Simulation summary

an optimally tuned hybrid (PBE-based) predicts that O11 Sc2 Si4 (C2) has a calculated optimally tuned hybrid-functional separation between the lowest direct gap and the fundamental gap of 0.22 eV, a tuned fraction of short-range exact exchange of 32.7 % and a Wannier function spread (tuning orbital) of 0.91 Å².
an optimally tuned hybrid (PBE-based, with a spin-orbit correction) gives Ga1 Li1 Pt1 Ti1 (F-43m) a calculated optimally tuned hybrid-functional separation between the lowest direct gap and the fundamental gap of 0.35 eV.
an optimally tuned hybrid (PBE-based, with a spin-orbit correction) predicts that Ga2 Ge1 N4 Zn1 (Pmn2_1) has a calculated optimally tuned hybrid-functional separation between the lowest direct gap and the fundamental gap of 0.00 eV.
an optimally tuned hybrid (PBE-based, with a spin-orbit correction) gives Ge1 Hg2 Se4 (I-4) a calculated optimally tuned hybrid-functional separation between the lowest direct gap and the fundamental gap of 0.00 eV.
an optimally tuned hybrid (PBE-based, with a spin-orbit correction) predicts that Cu3 In6 Si1 Te13 Tl1 (P1) has a calculated optimally tuned hybrid-functional separation between the lowest direct gap and the fundamental gap of 0.00 eV.
an optimally tuned hybrid (PBE-based, with a spin-orbit correction) predicts that Bi1 Cl4 Na1 (P2/c) has a calculated optimally tuned hybrid-functional separation between the lowest direct gap and the fundamental gap of 0.28 eV.
an optimally tuned hybrid (PBE-based, with a spin-orbit correction) predicts that Re1 S4 Tc1 Tl2 (P1) has a calculated optimally tuned hybrid-functional separation between the lowest direct gap and the fundamental gap of 0.22 eV.
an optimally tuned hybrid (PBE-based, with a spin-orbit correction) gives Al1 Cd2 Na1 Te4 (Pmn2_1) a calculated optimally tuned hybrid-functional separation between the lowest direct gap and the fundamental gap of 0.00 eV.
an optimally tuned hybrid (PBE-based, with a spin-orbit correction) predicts that Ag1 La1 O1 Te1 (P4/nmm) has a calculated optimally tuned hybrid-functional separation between the lowest direct gap and the fundamental gap of 0.00 eV.
an optimally tuned hybrid (PBE-based, with a spin-orbit correction) predicts that LuCuZn2Te4 (R3m) has a calculated optimally tuned hybrid-functional separation between the lowest direct gap and the fundamental gap of 0.86 eV.
an optimally tuned hybrid (PBE-based) gives Ge1 Hf1 Nb1 O16 Sm1 Zr4 (P1) (remark: 4f levels left out) a calculated optimally tuned hybrid-functional separation between the lowest direct gap and the fundamental gap of 0.10 eV, a tuned fraction of short-range exact exchange of 24.6 % and a Wannier function spread (tuning orbital) of 1.10 Å².
an optimally tuned hybrid (PBE-based, with a spin-orbit correction) predicts that B1 Cd1 Cu1 S3 (Cc) has a calculated optimally tuned hybrid-functional separation between the lowest direct gap and the fundamental gap of 0.26 eV.
an optimally tuned hybrid (PBE-based, with a spin-orbit correction) predicts that Cs3 Cu1 Se1 Si1 Te3 (Cm) has a calculated optimally tuned hybrid-functional separation between the lowest direct gap and the fundamental gap of 0.02 eV.
an optimally tuned hybrid (PBE-based, with a spin-orbit correction) gives Be2 Ge1 N4 Si1 (I-4) a calculated optimally tuned hybrid-functional separation between the lowest direct gap and the fundamental gap of 0.12 eV.
an optimally tuned hybrid (PBE-based, with a spin-orbit correction) gives AgNbO3 (R-3) a calculated optimally tuned hybrid-functional separation between the lowest direct gap and the fundamental gap of 0.09 eV.
an optimally tuned hybrid (PBE-based, with a spin-orbit correction) gives chalcopyrite CdSnP2 a calculated optimally tuned hybrid-functional separation between the lowest direct gap and the fundamental gap of 0.00 eV.
an optimally tuned hybrid (PBE-based, with a spin-orbit correction) predicts that Cs2 Hg1 Sn1 Te4 (Fddd) has a calculated optimally tuned hybrid-functional separation between the lowest direct gap and the fundamental gap of 0.00 eV.
an optimally tuned hybrid (PBE-based) predicts that Al1 C2 N1 Si2 (P3m1) has a calculated optimally tuned hybrid-functional separation between the lowest direct gap and the fundamental gap of 1.59 eV, a tuned fraction of short-range exact exchange of 25.0 % and a Wannier function spread (tuning orbital) of 1.82 Å².
an optimally tuned hybrid (PBE-based, with a spin-orbit correction) gives B2 O6 Sr1 Ti1 (R-3) a calculated optimally tuned hybrid-functional separation between the lowest direct gap and the fundamental gap of 0.12 eV.
an optimally tuned hybrid (PBE-based, with a spin-orbit correction) predicts that As1 Ge1 Ir1 Pt1 S2 (Pc) has a calculated optimally tuned hybrid-functional separation between the lowest direct gap and the fundamental gap of 0.47 eV.
an optimally tuned hybrid (PBE-based, with a spin-orbit correction) predicts that Rb2PtAs2 (Cmcm) has a calculated optimally tuned hybrid-functional separation between the lowest direct gap and the fundamental gap of 0.02 eV.
an optimally tuned hybrid (PBE-based, with a spin-orbit correction) gives Mo1 O3 (P31m) a calculated optimally tuned hybrid-functional separation between the lowest direct gap and the fundamental gap of 0.38 eV.
an optimally tuned hybrid (PBE-based, with a spin-orbit correction) gives Bi1 O6 Pb1 Y1 Zr1 (Pc) a calculated optimally tuned hybrid-functional separation between the lowest direct gap and the fundamental gap of 0.08 eV.
an optimally tuned hybrid (PBE-based) gives B1 H2 N1 O1 (Cc) a calculated optimally tuned hybrid-functional separation between the lowest direct gap and the fundamental gap of 0.00 eV, a tuned fraction of short-range exact exchange of 34.4 % and a Wannier function spread (tuning orbital) of 0.84 Å².
an optimally tuned hybrid (PBE-based, with a spin-orbit correction) gives Br4 H4 I1 In4 N1 (P-4) a calculated optimally tuned hybrid-functional separation between the lowest direct gap and the fundamental gap of 0.10 eV.
an optimally tuned hybrid (PBE-based, with a spin-orbit correction) gives Br1 I1 Pd1 (P2_12_12_1) a calculated optimally tuned hybrid-functional separation between the lowest direct gap and the fundamental gap of 0.03 eV.